Computed values

[PBE0-D3(BJ)//ωB97X-D3(BJ)] the gas-phase dissociative ionization e⁻ + YH(tBu)2 → YH(tBu)⁺ + tBu + 2 e⁻ (remark: not checked against measurements): thermochemical threshold energy at 0 K = 7.73 eV